Calculated properties

Calculations on Mg4La2PtCu (space group Amm2) with PBEsol yield a mean density of states in a window of roughly ±0.4 eV centred on E_F of 0.593 states/eV per atom.

Calculations on a (100)-oriented Ga2AlN2P surface (space group Imm2, no. 44) (10.2 Å thick) with r2SCAN+SOC yield a valence band maximum below the vacuum level of 5.64 eV.

With LDA, we obtain for a neutral Si vacancy (V_Si) in Li2SiO3 (space group Cmc2_1, no. 36) (36-atom supercell, referenced to the pure elements) (remark: doubtful: it includes the strain energy of another functional's geometry) an E_form of 11.97 eV.

With LDA, we obtain for Sr2Zn3O5 (space group Immm, no. 71) (remark: doubtful: it includes the strain energy of another functional's geometry) an E_f of -2.32 eV/atom.

Calculations on a (10-10)-oriented Ni2Zn2Ge surface (space group P-3m1, no. 164) (10.2 Å thick) with BEEF-vdW yield a mean density of states in a window of roughly ±0.2 eV centred on E_F of 0.440 states/eV per atom.

With PBEsol, we obtain for a (001)-oriented Mg4VO5 surface (space group I4/m, no. 87) (6.4 Å thick) (remark: not the ground state) a highest spin magnetic moment among all atomic sites of 2.259 μB.

Calculations on Sn substituting for Bi (Sn_Bi) (site 2 of 2) in CaBi2ZrO6 (space group R3, no. 146) (1 of 8 replaced) with r2SCAN+D3(BJ) yield a net spin magnetization integrated over the cell of 1 μB and a highest spin magnetic moment among all atomic sites of 0.199 μB.

With LDA, we obtain for a (010)-oriented YWO4 surface (space group C2/c, no. 15) (10.9 Å thick) an electron work function of 3.75 eV.

Calculations on a (110)-oriented WRu2Si surface (space group P4/mmm, no. 123) (4.0 Å thick) with r2SCAN+SOC yield a mean density of states in a window of roughly ±0.2 eV centred on E_F of 1.029 states/eV per atom.

With PBEsol, we obtain for Hf6GaP2 (space group P-62m, no. 189) an E_f of -0.82 eV/atom.

Calculations on W substituting for Co in VCo3 (space group Pm-3m) (1 in 24) with N12 yield a substitution energy E_sub of 1.03 eV.

With r2SCAN+D3(BJ)+SOC, we obtain for Sc2PAs (space group R-3m, no. 166) a mean density of states in a window of roughly ±0.2 eV centred on E_F of 0.111 states/eV per atom.